Formula  Symmetry  Method  Result
orthorhombic CdCaBaP2  Cmc21  r2SCAN+rVV10  theoretical band gap 1.15 eV
tetragonal Zn5AgPd4  P4/mmm  r2SCAN meta-GGA  electrons per atom (filled shells, Pd 4d) 9.6; band centre from the Fermi level (filled shells, Pd 4d) -3.40 eV; electrons per atom (filled shells, Ag 4d) 9.9; band centre from the Fermi level (filled shells, Ag 4d) -5.42 eV; electrons per atom (filled shells, Zn 3d) 10; band centre from the Fermi level (filled shells, Zn 3d) -7.61 eV
BaCo2P2  I4/mmm  r2SCAN meta-GGA  net moment 0.21 μB/atom
orthorhombic NaK3P2O7  C2221  HSE06 hybrid DFT  theoretical band gap 6.41 eV
orthorhombic IrSr6Ba3  Cmcm  r2SCAN meta-GGA  nearest neighbours (Ba–Ir) 2.89 Å; nearest neighbours (Sr–Ir) 2.94 Å; nearest neighbours (Ba–Sr) 4.17 Å
hexagonal CoTi6P2  P-62m  r2SCAN meta-GGA  field gradient Vzz (Co) 9.76 ×10²¹ V/m²; field gradient's asymmetry (Co) 0.00; quadrupole coupling size (Co) 99.1 MHz; highest NQR line (Co) 21.2 MHz; field gradient Vzz (P) 0.42 ×10²¹ V/m²; field gradient's asymmetry (P) 0.15
triclinic Ti3ZrCa4Si4O20  P-1  r2SCAN meta-GGA  mean Bader basin volume (Ca) 12.0 Å³; mean Bader basin volume (Zr) 9.8 Å³; mean Bader basin volume (Ti) 6.8 Å³; mean Bader basin volume (Si) 2.8 Å³; mean Bader basin volume (O) 14.4 Å³
TlFeI3  Pnma  r2SCAN+U+rVV10  mean electron mass 3.90 m_e